DFT results

At the DFT (r2SCAN) level, monoclinic Pd$_{2}$CuAg$_{6}$ (C2/m, #12) (remark: metallic, and in good metals electrons carry most of the heat) shows a B/G of 3.55, a longitudinal sound velocity of 4.00 km s⁻¹, a shear sound velocity of 1.81 km s⁻¹, a mean acoustic wave velocity of 2.04 km s⁻¹, a Debye temp. of 241 K and an amorphous limit of the lattice thermal conductivity of 0.67 W/m-K. At the DFT (r2SCAN) level, tetragonal Li$_{2}$BaU$_{2}$S$_{7}$ (I4/mmm, #139) shows a theoretical band gap E$_{g}$ of 1.22 eV. According to DFT (r2SCAN), rhombohedral SrIrGa$_{2}$ (R$\bar{3}$m, #166) has a volume-normalised absorption cross-section of a small spherical particle in water over 400–700 nm of 19 μm²/μm³ and a volume-normalised absorption cross-section of a small spherical particle in water over 700–1350 nm of 4.5 μm²/μm³. According to r2SCAN+rVV10, monoclinic Tb$_{3}$NTe$_{3}$ (P2$_{1}$/c, #14) (remark: 4f levels left out) has an energy above the convex hull of 0.0 meV atom⁻¹, a crystal density of 7.35 g/cm^3 and a formation energy E$_{f}$ calculated with spin–orbit coupling (SOC) of -1.782 eV atom⁻¹.